TiSi2 (titanium disilicide) [Fddd, no. 70], randomly distributed Ti vacancies, 6.2 per 100 lattice sites, or 19% of the Ti sites by DFT (PBEsol) -> typical distance from Ti to the nearest Ti 3.11 Å, typical distance from Ti to the nearest Si 2.52 Å, typical distance from Si to the nearest Si 2.50 Å